Q: What does r2SCAN with a full core hole give for an O atom (neighbours Ga at 1.83 Å (which has 4 O), Ga at 1.89 Å (4 O), Zn at 1.94 Å (4 O)) in amorphous InGaZnO4 with a low mass density of 5.24 g cm⁻³ (defect-free, melt-quenched sample 4, broadened by 1 eV, energy scale aligned to the experimental peak of ZnO) (remark: such values missed their lab check; a learned potential made the glass)?
A: The oxygen K-edge photoabsorption onset (defined by σ reaching 0.25 Mb) is 532.84 eV, the O K-edge absorption centroid position in the 528–548 eV window is 538.76 eV and the O K-edge absorption peak energy (single peak) is 536.7 eV.